Computed values

At the rev-vdW-DF2 level, Zr3Po3I2Cl12 (space group P2) shows a calculated least direct gap of 1.04 eV.
At the HSE level, NaBCNH3 (space group P-3m1) shows a calculated least direct gap of 6.97 eV, a density of 1.22 g/cm³ and an energy above competing phases of 299 meV/atom.
At the HSE level, CsTaO(OH)4 (space group Imm2) shows a calculated least direct gap of 5.62 eV and a calculated band gap with spin-orbit coupling of 5.51 eV.
According to r²SCAN, Li4Ge2I7Br (space group Pm) (ISPIN = 1) has a calculated least direct gap of 1.51 eV.
At the HSE level, LiBaSb (space group P63/mmc) shows a calculated least direct gap of 1.46 eV.
According to HSE, NaCuTiS3 (space group Pnma) has a calculated least direct gap of 0.95 eV.
At the r²SCAN level, NaSnP (space group P63mc) shows a calculated least direct gap of 1.56 eV.
At the HSE level, tantalum(V) iodide (space group Pnma) shows a calculated least direct gap of 1.66 eV.
At the HSE level, GST-124 (space group R3m) shows a calculated least direct gap of 0.45 eV.
According to HSE, cyanospinel zinc potassium cyanide has a calculated least direct gap of 7.89 eV.
At the HSE level, SrInON (space group P6_3mc) shows a calculated least direct gap of 1.84 eV.
According to HSE, BeICl (space group Cmmm) has a calculated least direct gap of 5.27 eV.
At the HSE level, Li7N2H (space group R-3m) shows a calculated least direct gap of 2.42 eV.
According to r2SCAN+rVV10, RbNaO (space group P6_3/mmc) has a calculated least direct gap of 2.35 eV.
According to HSE, MgAs2O6 (space group P-31m) has a calculated least direct gap of 5.45 eV.
As measured, CdGa2S4 (I-4) has a smallest direct gap of 3.44 eV (optical absorption). According to HSE, defect chalcopyrite CdGa2S4 (space group I-4) has a calculated least direct gap of 3.37 eV.